{"compound": "Y₃RuCu", "space_group": "Pmmn", "method": "r2SCAN", "ε_2 at 3 eV excluding the intraband (Drude) term": 12, "ε_2 at 5 eV excluding the intraband (Drude) term": 5.2}
{"compound": "LiY₃S₄", "space_group": "Pm3̄m", "method": "r2SCAN", "ε_2 at 3 eV excluding the intraband (Drude) term": 0.29, "ε_2 at 5 eV excluding the intraband (Drude) term": 5.6}
{"compound": "LaRh₂GaP", "space_group": "P4/nmm", "method": "r2SCAN", "ε_2 at 3 eV excluding the intraband (Drude) term": 14, "ε_2 at 5 eV excluding the intraband (Drude) term": 8.4}
{"compound": "Y₈PtTe₄S₃", "space_group": "R3̄m", "method": "r2SCAN+rVV10", "ε_2 at 3 eV excluding the intraband (Drude) term": 4.9, "ε_2 at 5 eV excluding the intraband (Drude) term": 8.3}
{"compound": "BaPtSb", "space_group": "I4₁md", "method": "r2SCAN+rVV10", "ε_2 at 3 eV excluding the intraband (Drude) term": 6.3, "ε_2 at 5 eV excluding the intraband (Drude) term": 6.5}
{"compound": "AuAlSn", "space_group": "P4/nmm", "method": "r2SCAN", "ε_2 at 0.5 eV excluding the intraband (Drude) term": 41, "ε_2 at 0.75 eV excluding the intraband (Drude) term": 38, "ε_2 at 1 eV excluding the intraband (Drude) term": 28, "ε_2 at 1.25 eV excluding the intraband (Drude) term": 28, "ε_2 at 1.5 eV excluding the intraband (Drude) term": 29, "ε_2 at 2 eV excluding the intraband (Drude) term": 33}
{"compound": "LaCuAl", "space_group": "P2₁/c", "method": "r2SCAN", "ε_2 at 3 eV excluding the intraband (Drude) term": 11, "ε_2 at 5 eV excluding the intraband (Drude) term": 6.9}
{"compound": "La₈AuIn₂", "space_group": "C2/m", "method": "r2SCAN", "ε_2 at 3 eV excluding the intraband (Drude) term": 9.9, "ε_2 at 5 eV excluding the intraband (Drude) term": 4.8}
{"compound": "SrPd₃Zn₉", "space_group": "C2/m", "method": "r2SCAN", "ε_2 at 0.5 eV excluding the intraband (Drude) term": 160, "ε_2 at 0.75 eV excluding the intraband (Drude) term": 83, "ε_2 at 1 eV excluding the intraband (Drude) term": 46, "ε_2 at 1.25 eV excluding the intraband (Drude) term": 28, "ε_2 at 1.5 eV excluding the intraband (Drude) term": 18, "ε_2 at 2 eV excluding the intraband (Drude) term": 11}
{"compound": "NbMoZn₄", "space_group": "F4̄3m", "method": "r2SCAN", "ε_2 at 3 eV excluding the intraband (Drude) term": 19, "ε_2 at 5 eV excluding the intraband (Drude) term": 6.8}
{"compound": "Ti₄Ni₂Al₅", "space_group": "P2/m", "method": "r2SCAN", "ε_2 at 3 eV excluding the intraband (Drude) term": 14, "ε_2 at 5 eV excluding the intraband (Drude) term": 12}
{"compound": "BaAg₂Sb₂", "space_group": "P4/nmm", "method": "r2SCAN+rVV10", "ε_2 at 3 eV excluding the intraband (Drude) term": 15, "ε_2 at 5 eV excluding the intraband (Drude) term": 7.1}
{"compound": "Fe₃GaC", "space_group": "R3̄m", "method": "r2SCAN", "ε_2 at 3 eV excluding the intraband (Drude) term": 12, "ε_2 at 5 eV excluding the intraband (Drude) term": 11}
{"compound": "ordered Hf₀.₅Zr₀.₅Ga₃", "space_group": "P4/mmm", "method": "r2SCAN", "ε_2 at 3 eV excluding the intraband (Drude) term": 16, "ε_2 at 5 eV excluding the intraband (Drude) term": 12}
{"compound": "TiRhSi", "space_group": "P2₁/m", "method": "r2SCAN", "ε_2 at 3 eV excluding the intraband (Drude) term": 15, "ε_2 at 5 eV excluding the intraband (Drude) term": 9.0}
{"compound": "Y₂AgAu", "space_group": "P4/mmm", "method": "r2SCAN", "ε_2 at 3 eV excluding the intraband (Drude) term": 5.5, "ε_2 at 5 eV excluding the intraband (Drude) term": 5.9}
{"compound": "CaLaRh₅As₂", "space_group": "P4/mmm", "method": "r2SCAN", "ε_2 at 3 eV excluding the intraband (Drude) term": 9.3, "ε_2 at 5 eV excluding the intraband (Drude) term": 6.5}
{"compound": "ordered Mg₀.₆Zn₀.₄", "space_group": "Immm", "method": "r2SCAN", "ε_2 at 3 eV excluding the intraband (Drude) term": 6.1, "ε_2 at 5 eV excluding the intraband (Drude) term": 1.3}
{"compound": "CrFeAl", "space_group": "I4mm", "method": "r2SCAN", "ε_2 at 0.5 eV excluding the intraband (Drude) term": 28, "ε_2 at 0.75 eV excluding the intraband (Drude) term": 25, "ε_2 at 1 eV excluding the intraband (Drude) term": 25, "ε_2 at 1.25 eV excluding the intraband (Drude) term": 26, "ε_2 at 1.5 eV excluding the intraband (Drude) term": 24, "ε_2 at 2 eV excluding the intraband (Drude) term": 26}
{"compound": "InCr2S4", "space_group": "Fd-3m", "method": "r2SCAN", "ε_2 at 0.5 eV excluding the intraband (Drude) term": 24, "ε_2 at 0.75 eV excluding the intraband (Drude) term": 17, "ε_2 at 1 eV excluding the intraband (Drude) term": 4.1, "ε_2 at 1.25 eV excluding the intraband (Drude) term": 1.1, "ε_2 at 1.5 eV excluding the intraband (Drude) term": 0.64, "ε_2 at 2 eV excluding the intraband (Drude) term": 2.4}
{"compound": "ordered HgTe₀.₇₅S₀.₂₅", "space_group": "R3m", "method": "r2SCAN+rVV10", "ε_2 at 0.5 eV excluding the intraband (Drude) term": 3.7, "ε_2 at 0.75 eV excluding the intraband (Drude) term": 3.5, "ε_2 at 1 eV excluding the intraband (Drude) term": 4.9, "ε_2 at 1.25 eV excluding the intraband (Drude) term": 4.9, "ε_2 at 1.5 eV excluding the intraband (Drude) term": 5.1, "ε_2 at 2 eV excluding the intraband (Drude) term": 10}
{"compound": "HfNiIr", "space_group": "Cmcm", "method": "r2SCAN", "ε_2 at 3 eV excluding the intraband (Drude) term": 19, "ε_2 at 5 eV excluding the intraband (Drude) term": 13}
{"compound": "Y₂PdPt₃Ga₄", "space_group": "P4̄m2", "method": "r2SCAN", "ε_2 at 0.5 eV excluding the intraband (Drude) term": 69, "ε_2 at 0.75 eV excluding the intraband (Drude) term": 65, "ε_2 at 1 eV excluding the intraband (Drude) term": 44, "ε_2 at 1.25 eV excluding the intraband (Drude) term": 36, "ε_2 at 1.5 eV excluding the intraband (Drude) term": 21, "ε_2 at 2 eV excluding the intraband (Drude) term": 11}
{"compound": "PaHTeBr", "space_group": "R3m", "method": "r2SCAN+rVV10", "ε_2 at 3 eV excluding the intraband (Drude) term": 5.9, "ε_2 at 5 eV excluding the intraband (Drude) term": 6.6}
{"compound": "BiPtGaO6", "space_group": "P-31c", "method": "r2SCAN", "ε_2 at 3 eV excluding the intraband (Drude) term": 4.2, "ε_2 at 5 eV excluding the intraband (Drude) term": 5.8}
{"compound": "Au₃SbTe", "space_group": "R3m", "method": "r2SCAN+rVV10", "ε_2 at 3 eV excluding the intraband (Drude) term": 14, "ε_2 at 5 eV excluding the intraband (Drude) term": 8.7}
{"compound": "LuNiGa₂", "space_group": "Cmcm", "method": "r2SCAN", "ε_2 at 3 eV excluding the intraband (Drude) term": 13, "ε_2 at 5 eV excluding the intraband (Drude) term": 9.6}
{"compound": "MgSn₂", "space_group": "Fddd", "method": "r2SCAN", "ε_2 at 0.5 eV excluding the intraband (Drude) term": 137, "ε_2 at 0.75 eV excluding the intraband (Drude) term": 103, "ε_2 at 1 eV excluding the intraband (Drude) term": 69, "ε_2 at 1.25 eV excluding the intraband (Drude) term": 54, "ε_2 at 1.5 eV excluding the intraband (Drude) term": 48, "ε_2 at 2 eV excluding the intraband (Drude) term": 34}
{"compound": "ordered Ba₀.₅Sr₀.₅As₂", "space_group": "Pm", "method": "r2SCAN+rVV10", "ε_2 at 3 eV excluding the intraband (Drude) term": 10, "ε_2 at 5 eV excluding the intraband (Drude) term": 9.5}
{"compound": "CuZn₇", "space_group": "Fm3̄m", "method": "r2SCAN", "ε_2 at 3 eV excluding the intraband (Drude) term": 5.0, "ε_2 at 5 eV excluding the intraband (Drude) term": 3.3}
{"compound": "Zr2ZnAl2", "space_group": "C2/m", "method": "r2SCAN", "ε_2 at 3 eV excluding the intraband (Drude) term": 12, "ε_2 at 5 eV excluding the intraband (Drude) term": 12}
{"compound": "AuGaGe", "space_group": "P6₃mc", "method": "r2SCAN", "ε_2 at 3 eV excluding the intraband (Drude) term": 17, "ε_2 at 5 eV excluding the intraband (Drude) term": 6.1}